Simulation summary

formula & space group & system & theory & lowest ω_opt(Γ) (< 0 if imaginary) [1/cm] \\
\hline
WMoSi₂C₄ & P3m1, #156 & under uniaxial strain of -1% in the [0001] direction & PBEsol & 75.72 \\